{"formula": "loss of one F atom from adsorbed CF4 to the Ru(0001) surface, leaving CF3* and F*", "xc": "harmonic transition-state theory on optB88-vdW//rev-vdW-DF2", "remark": "the same calculation in rev-vdW-DF2 missed its lab check on barriers", "log10(kf/s⁻¹) at 200 °C": -2.3, "log10(kf/s⁻¹) at 300 °C": 0.5, "log10(kf/s⁻¹) at 400 °C": 2.4, "log10 of the backward rate constant in site⁻¹ s⁻¹ at 300 °C and unit coverages": -6.0, "reactive sticking coefficient at 300 °C (log10)": -12.5}
{"formula": "the reaction SiH3CH3* → CH3* + SiH3* on Si-terminated IrSi(011) (axes b < a < c) precovered with 3.2 (Cp) per nm²", "case": "1.57 nm² cell", "xc": "harmonic transition-state theory on optB88-vdW//rev-vdW-DF2", "remark": "the same calculation in rev-vdW-DF2 missed its lab check on clean surfaces' barriers; only an estimate, as no saddle converged", "log10(kf/s⁻¹) at 200 °C": -11.9, "log10(kf/s⁻¹) at 300 °C": -7.9, "log10(kf/s⁻¹) at 400 °C": -5.1, "log10 of the backward rate constant in site⁻¹ s⁻¹ at 300 °C and unit coverages": -16.8, "log10 of the probability of reaction per impinging gas molecule at 300 °C, provided the layer does not block it": -19.6}
{"formula": "surface step MoO2(CH3)I* + H* → MoO2I* + CH4* on the (321) face of molybdenum", "xc": "harmonic transition-state theory on optB88-vdW//rev-vdW-DF2", "remark": "the same calculation in rev-vdW-DF2 missed its lab check on barriers; only an estimate, as no saddle converged", "log10 of the forward rate constant in s⁻¹ at 200 °C, per site at unit coverages": -2.6, "log10 of the forward rate constant in s⁻¹ at 300 °C, per site at unit coverages": 0.2, "log10 of the forward rate constant in s⁻¹ at 400 °C, per site at unit coverages": 2.2, "log10 of the backward rate constant in site⁻¹ s⁻¹ at 300 °C and unit coverages": 4.7}
{"formula": "the reaction MoNF2* + H* → MoNF* + HF* on Mo/N-terminated β-Mo2N(001)", "xc": "harmonic transition-state theory on rev-vdW-DF2", "remark": "this method missed its lab check on barriers", "log10 of the forward rate constant in s⁻¹ at 200 °C, per site at unit coverages": -4.7, "log10 of the forward rate constant in s⁻¹ at 300 °C, per site at unit coverages": -1.4, "log10 of the forward rate constant in s⁻¹ at 400 °C, per site at unit coverages": 0.9, "log10 of the backward rate constant in site⁻¹ s⁻¹ at 300 °C and unit coverages": 10.3}
{"formula": "elementary step Ta(NH)Br3* → Ta(NH)Br2* + Br* on the N-terminated (10-11) surface of ε-phase TaN", "xc": "harmonic transition-state theory on rev-vdW-DF2", "remark": "this method missed its lab check on barriers", "log10(kf/s⁻¹) at 200 °C": 11.5, "log10(kf/s⁻¹) at 300 °C": 11.7, "log10(kf/s⁻¹) at 400 °C": 11.8, "log10 of the backward rate constant in site⁻¹ s⁻¹ at 300 °C and unit coverages": 2.2}
{"formula": "NH3* → NH2* + H* step on the Si-terminated PtSi(011) slab (axes b < a < c)", "xc": "harmonic transition-state theory on optB88-vdW//rev-vdW-DF2", "remark": "the same calculation in rev-vdW-DF2 missed its lab check on barriers", "log10(kf/s⁻¹) at 200 °C": 5.0, "log10(kf/s⁻¹) at 300 °C": 6.3, "log10(kf/s⁻¹) at 400 °C": 7.2, "log10 of the backward rate constant in site⁻¹ s⁻¹ at 300 °C and unit coverages": -1.1, "reactive sticking coefficient at 300 °C (log10)": -0.4}
{"formula": "reaction Al(acac)(CH3)* → Al(CH3)* + acac* on Al-terminated θ-CuAl2(001)", "case": "acac: acetylacetonate", "xc": "harmonic transition-state theory on optB88-vdW//rev-vdW-DF2", "remark": "the same calculation in rev-vdW-DF2 missed its lab check on barriers; the surface itself rearranges", "log10(kf/s⁻¹) at 200 °C": 0.4, "log10(kf/s⁻¹) at 300 °C": 2.7, "log10(kf/s⁻¹) at 400 °C": 4.3, "log10 of the backward rate constant in site⁻¹ s⁻¹ at 300 °C and unit coverages": 6.7}
{"formula": "the reaction SiCl2F* → SiClF* + Cl* on Si-terminated hexagonal MoSi2(10-11)", "xc": "harmonic transition-state theory on RPBE//rev-vdW-DF2", "remark": "the saddle has no imaginary mode on a rigid slab", "log10(kf/s⁻¹) at 200 °C": 10.9, "log10(kf/s⁻¹) at 300 °C": 11.2, "log10(kf/s⁻¹) at 400 °C": 11.3, "log10 of the backward rate constant in site⁻¹ s⁻¹ at 300 °C and unit coverages": 6.8}